Calculated properties

Compound  System  Method  Bader charge of the Hf atom [e]  Length of the Hf atom's shortest bond to the surface [Å]
(1̄11) surface of HfF₄  top Hf atom (originally bonded to 6 F), surface area of 1.78 nm² per cell  r2SCAN+rVV10  2.89  2.07